Simulation summary

Calculations on a Si dangling bond (backed by three Si, a centre of the Pb family) near the interface of SiO₂/Si(001) (model 3) (0.9 Å into the Si from interface 1, total charge 0, reaction: Si-H + HF → Si-F + H2) with HSE06 hybrid DFT (remark: one path at one site in one model; not checked against measurements) yield an initial-state energy relative to the isolated neutral passivated site and gas-phase HF of -0.15 eV, an energy at the top of the reaction barrier, taking the isolated uncharged passivated site plus HF in vacuum as zero of 1.47 eV and a total-energy change from separated reactants to separated products of -0.76 eV. Calculations on a Ge dangling bond (backed by three Ge) near the interface of HfO2 on Ge(001) (0.7 Å into the Ge from interface 2, the lower (001) face of Ge against HfO2, total charge 0, reaction: Ge-H + HF → Ge-F + H2) with r2SCAN meta-GGA (remark: one path at one site in one model; an end point may not be fully relaxed; the path dips below its start; not checked against measurements) yield an initial-state energy relative to the isolated neutral passivated site and gas-phase HF of -0.77 eV. Calculations on a Si dangling bond (backed by two Si and one Ge) near the interface of HfO2/SiO2 on Si0.75Ge0.25(001) strained to Si (0.4 Å into the Si0.75Ge0.25 from interface 1, the upper (001) face of Si0.75Ge0.25 against SiO2, total charge 0, reaction: Si-H + HF → Si-F + H2) with r2SCAN+rVV10 (remark: one path at one site in one model; not checked against measurements) yield an initial-state energy relative to the isolated neutral passivated site and gas-phase HF of -1.14 eV, an energy at the top of the reaction barrier, taking the isolated uncharged passivated site plus HF in vacuum as zero of 1.07 eV, an energy of the final configuration relative to an isolated uncharged passivated centre and one HF molecule in vacuum of -1.39 eV and a total-energy change from separated reactants to separated products of -1.03 eV.